{"formula": "Al4CdSb4S", "sg": "No. 160", "case": "substitutional F on the S site (F_S)", "xc": "HSE06", "transition level above valence band (+1/-1) [eV]": 1.07, "transition level below conduction band (+1/-1) [eV]": 0.28}
{"formula": "LiCsCN2", "sg": "No. 13", "case": "substitutional Sr on the Cs site (Sr_Cs)", "xc": "r2SCAN with HSE06 band edges", "transition level above valence band (+1/0) [eV]": 3.16, "transition level below conduction band (+1/0) [eV]": 0.86, "transition level above valence band (0/-1) [eV]": 3.62, "transition level below conduction band (0/-1) [eV]": 0.40}
{"formula": "Cd7HgTe8", "sg": "No. 216", "case": "H in an interstitial position (H_i)", "xc": "HSE06", "remark": "further charges may be stable", "transition level above valence band (+1/-1) [eV]": 1.25, "transition level below conduction band (+1/-1) [eV]": 0.03}
{"formula": "C20H10BF2N3S4", "sg": "No. 2", "case": "H vacancy (V_H), 2i Wyckoff site with reduced coordinates (0.34, 0.01, 0.49)", "xc": "HSE06", "transition level above valence band (0/-1) [eV]": 1.64, "transition level below conduction band (0/-1) [eV]": 0.75}
{"formula": "Cd4Te3Se", "sg": "No. 215", "case": "H in an interstitial position (H_i)", "xc": "DD-RSH-CAM", "transition level above valence band (+1/-1) [eV]": 1.64, "transition level below conduction band (+1/-1) [eV]": 0.20}
{"formula": "AgBiP2Se6", "sg": "R-3", "case": "O on Se's site, site 18f at 0.0 0.37 0.63", "xc": "r2SCAN+rVV10 with HSE06 band edges", "transition level above valence band (+1/0) [eV]": 0.18, "transition level below conduction band (+1/0) [eV]": 1.87, "transition level above valence band (0/-2) [eV]": 1.79, "transition level below conduction band (0/-2) [eV]": 0.26}
{"formula": "Si", "case": "defect pair of a substitutional Te impurity and Cl in an interstitial position (Te_Si–Cl_i)", "xc": "HSE06", "remark": "Te_Si–Cl_i(+3) is lower with its parts further apart; at or just beyond a band edge in HSE06", "transition level above valence band (+3/+1) [eV]": -0.08, "transition level below conduction band (+3/+1) [eV]": 1.22}
{"formula": "wurtzite-derived ZnSiN2", "case": "Zn on the Si site (Zn_Si)", "xc": "HSE06", "transition level above valence band (+3/+2) [eV]": 0.02, "transition level below conduction band (+3/+2) [eV]": 4.81, "transition level above valence band (+2/+1) [eV]": 0.37, "transition level below conduction band (+2/+1) [eV]": 4.46, "transition level above valence band (+1/0) [eV]": 0.76, "transition level below conduction band (+1/0) [eV]": 4.07}